Task: estimate the HSE06 result for tetragonal NiPt<sub>2</sub>HfGe<sub>2</sub> [P-4m2].
Answer: average DOS within approximately ±0.2 eV of the Fermi level 0.439 states/eV per atom

Q: What does HSE06+D3 give for trigonal Al<sub>2</sub>Ca<sub>2</sub>Te<sub>5</sub> [P-3m1] (biaxial ε<sub>∥</sub> = -1.6%, (0001) plane)?
A: The calculated electronic band gap is 1.19 eV.

Q: What does TASK give for Co3Si [Fm-3m] (on the lattice of Ru3Si)?
A: The magnetic moment per atom is 1.40 μB/atom.

Q: What does BLYP give for orthorhombic VCa<sub>2</sub>O<sub>4</sub> [Pbam] (non-spin-polarized) (remark: doubtful: it includes the strain energy of another functional's geometry)?
A: The energy relative to the ferromagnetically initialized configuration is 415.0 meV per V atom.

Q: What does PET-OMAD-S (machine-learned potential) give for tetragonal SnAg<sub>2</sub>CaSe<sub>4</sub> [I-42m]?
A: The lowest ω<sub>opt</sub>(Γ) (< 0 if imaginary) is 21.60 cm⁻¹.

Q: What does LDA give for hexagonal WCdN<sub>2</sub> [P6<sub>3</sub>/mmc]?
A: The average DOS within approximately ±0.2 eV of the Fermi level is 0.115 states/eV per atom.

Q: What does r2SCAN give for cubic NiSrBaSbO<sub>6</sub> [F-43m] (biaxial ε<sub>∥</sub> = -1%, (001) plane)?
A: The volume is 12.3 Å3/atom.

Task: estimate the r2SCAN result for rhombohedral Al<sub>7</sub>P<sub>2</sub>NSb<sub>4</sub> [R3m].
Answer: volume 23.9 Å3/atom